## SbAsS3 (Pnma)
HSE06+D3 results
theoretical least direct gap: 1.84 eV
theoretical band gap with spin-orbit coupling: 1.64 eV
density: 4.40 g/cm³
energy above competing phases: 36 meV/atom
observed: SbAsS3 (amorphous): optical gap = 1.87 eV (film, 298 K, indirect allowed Tauc fit, after 532 nm laser illumination, optical transmission); SbAsS3 (getchellite, P21/c): density = 3.92 g/cm³

## BiSb2Se2 (C2/m)
HSE06 hybrid DFT results
theoretical least direct gap: 0.52 eV